DFT results

Calculations on a neutral O interstitial in wurtzite BeO in P6_3mc, #186 (36-atom supercell, Be-rich conditions) with MACE-MPA-0 (machine-learned potential) yield a formation energy E_f of 9.27 eV. Calculations on a neutral C vacancy in alpha-Nb2C in Pnma, #62 (24-atom supercell, C-rich conditions) with PBEsol yield a formation energy E_f of 3.05 eV. Calculations on a neutral Hf vacancy in FeB-type HfSi in Pnma, #62 (32-atom supercell, Si-rich conditions) with SevenNet-0 (machine-learned potential) yield a formation energy E_f of 1.47 eV. Calculations on a neutral Ni vacancy (site 2 of 2) in NaLaNi4Si2 in P-6m2 (32-atom cell, from the pure elements) with MACE-MPA-0 (machine-learned potential) yield a formation energy E_f of 0.50 eV. With PBEsol, we obtain for a neutral Sn antisite on the Si site (next to 3 C) in Sn2Si3C4Ge in Cm, #8 (30-site supercell, all Δμ = 0 relative to the elemental phases) a formation energy E_f of 0.32 eV. With PBE+D3, we obtain for a neutral Mg vacancy in rutile MgF2 ((001) biaxial strain ε = -2.4%, 24-atom cell, Mg-rich limit) (remark: doubtful: it includes the strain energy of another functional's geometry) a formation energy E_f of 13.00 eV. Calculations on a neutral S vacancy in β-NaS (32-atom supercell, Na-rich conditions) with PBEsol yield a formation energy E_f of -0.96 eV. With PBE, we obtain for a neutral Mg vacancy in hexagonal CsMgCl3 in P6_3/mmc, #194 (30-site supercell, all Δμ = 0 relative to the elemental phases) a formation energy E_f of 7.75 eV. With r2SCAN, we obtain for a neutral Ge vacancy (site 1 of 2) in Ge2Sb2Te5 in Cm, #8 (36-site supercell, all Δμ = 0 relative to the elemental phases) (remark: doubtful: it includes the strain energy of another functional's geometry) a formation energy E_f of 0.35 eV. With LDA, we obtain for a neutral Ti vacancy in TiZrS4 in P3m1 (24-atom cell, from the pure elements) (remark: doubtful: it includes the strain energy of another functional's geometry) a formation energy E_f of 7.40 eV. With AM05, we obtain for a neutral Hf antisite on the Zr site in ordered Zr0.5Hf0.5O2 in P-4m2, #115 (+1% biaxial (001) strain, 24-atom supercell, elemental reference states) (remark: doubtful: it includes the strain energy of another functional's geometry) a formation energy E_f of -0.19 eV. With r2SCAN, we obtain for a neutral Zr antisite on the Hf site (site 2 of 2) in ordered Hf0.75Zr0.25O2 in P-4m2, #115 (48-site supercell, all Δμ = 0 relative to the elemental phases) (remark: doubtful) a formation energy E_f of 0.10 eV. With PW91, we obtain for a neutral Hf vacancy (site 1 of 2) in ordered Hf0.75Zr0.25C in R-3m, #166 (32-site supercell, all Δμ = 0 relative to the elemental phases) (remark: doubtful: it includes the strain energy of another functional's geometry) a formation energy E_f of 9.46 eV. With PET-OMAD-S (machine-learned potential), we obtain for a neutral Ga vacancy (site 2 of 2) in InGa2AlSe6 in R3, #146 (30-site supercell, all Δμ = 0 relative to the elemental phases) a formation energy E_f of 3.10 eV. Calculations on a neutral Ga antisite on the Cd site (site 2 of 2) in LiCdGa2 in P2/m, #10 (24-site supercell, all Δμ = 0 relative to the elemental phases) with PBE (remark: doubtful: it includes the strain energy of another functional's geometry) yield a formation energy E_f of -0.04 eV. Calculations on a neutral Ti vacancy (site 2 of 7) in ordered Hf0.125Ti0.875Si in Pm, #6 (32-site supercell, all Δμ = 0 relative to the elemental phases) with r2SCAN yield a formation energy E_f of 3.39 eV. With SevenNet-0+D3(BJ) (machine-learned potential), we obtain for a neutral Zn vacancy (site 2 of 4) in MgCdZn4O6 in P1, #1 (24-site supercell, all Δμ = 0 relative to the elemental phases) a formation energy E_f of 5.71 eV. Calculations on a neutral Ta vacancy in TaNb2N3 in P-62m, #189 (36-site supercell, all Δμ = 0 relative to the elemental phases) with PET-OMat-S (machine-learned potential) yield a formation energy E_f of 2.87 eV. Calculations on a neutral Cl vacancy in Rb2WCl6 in Fm-3m, #225 (36-site supercell, all Δμ = 0 relative to the elemental phases) with PET-OMAD-S (machine-learned potential) yield a formation energy E_f of 3.21 eV. With PBEsol, we obtain for a neutral Al vacancy (next to 3 Al and 8 Cu) in eta2-AlCu (30-atom supercell, Cu-rich conditions) a formation energy E_f of 1.36 eV. Calculations on a neutral Ti vacancy (site 2 of 2) in ordered Hf0.25Ti0.75Si2 in Amm2, #38 (36-site supercell, all Δμ = 0 relative to the elemental phases) with PET-OMat-S (machine-learned potential) yield a formation energy E_f of 3.10 eV. With PBEsol, we obtain for a neutral Si vacancy (site 4 of 4) in ordered TiSi0.625Ge0.375 in P2/m, #10 (32-site supercell, all Δμ = 0 relative to the elemental phases) a formation energy E_f of 2.35 eV. Calculations on a neutral Se antisite on the S site (site 3 of 4) in a sheet of HfSn2S4Se2 (27-site supercell, all Δμ = 0 relative to the elemental phases) with PET-OMat-S (machine-learned potential) yield a formation energy E_f of 0.15 eV. With PET-OMat-S (machine-learned potential), we obtain for a neutral Ga antisite on the Te site in a sheet of GaTe (36-atom supercell, Te-rich conditions) a formation energy E_f of 2.67 eV. Calculations on a neutral O vacancy (next to 1 Al and 3 Ga) in Al2InGaO6 in P-3m1, #164 (30-site supercell, all Δμ = 0 relative to the elemental phases) with LDA (remark: doubtful: it includes the strain energy of another functional's geometry) yield a formation energy E_f of 5.93 eV. Calculations on a neutral S vacancy in LiGaSSe in P3m1, #156 (36-site supercell, all Δμ = 0 relative to the elemental phases) with SevenNet-l3i5 (machine-learned potential) yield a formation energy E_f of 1.40 eV. With MACE-MPA-0 (machine-learned potential), we obtain for a neutral P antisite on the Ga site (site 2 of 6) in Ga6Al2P7As in P3m1, #156 (48-site supercell, all Δμ = 0 relative to the elemental phases) a formation energy E_f of 2.13 eV. With PBEsol, we obtain for a neutral Li vacancy in wurtzite LiBr (36-atom supercell, Li-rich conditions) a formation energy E_f of 4.46 eV. Calculations on a neutral B interstitial in Ti2HfCN2 in P3m1 (24-atom cell, from the pure elements) with PET-OMAD-S (machine-learned potential) yield a formation energy E_f of 3.20 eV. With r2SCAN, we obtain for a neutral Y interstitial in Y2ScInN4 in I4/mmm, #139 (32-site supercell, all Δμ = 0 relative to the elemental phases) (remark: doubtful: it includes the strain energy of another functional's geometry) a formation energy E_f of 7.28 eV. With PBEsol, we obtain for a neutral Ti vacancy in ZrTiHf2C2N2 in P4/mmm, #123 (32-site supercell, all Δμ = 0 relative to the elemental phases) a formation energy E_f of 4.74 eV. Calculations on a neutral Si interstitial in beta-tin Si in I41/amd (32-atom cell, from the pure elements) with SCC-DFTB (tight binding) yield a formation energy E_f of 2.72 eV.